Simulation summary

Compound & Symmetry & System & Functional & Remark & m$_{e}$* [mₑ] \\
\hline
Al2ZrO5 & Cmcm & - & mBJ & - & 4.48 \\
Sn$_{3}$PtSe$_{8}$ & #12 & - & rev-vdW-DF2 & - & 0.34 \\
Na$_{6}$SiWO$_{8}$ & #3 & +0.5% (100) biaxial strain & DFT-r2SCAN & - & 3.66 \\
PbLa$_{2}$TiO$_{6}$ & #148 & - & DFT-PBE & doubtful & 1.06 \\
Al2SeS & R3m & at 4.5 GPa & DFT (LDA) & - & 0.36 \\
Tl$_{6}$PSbO$_{6}$ & #8 & - & DFT-PBE & - & 1.03 \\
LiLa$_{2}$FeO$_{6}$ & #148 & - & DFT-r2SCAN & - & 1.49 \\
Sr$_{2}$HfSnS$_{6}$ & #164 & - & mBJ & - & 0.43 \\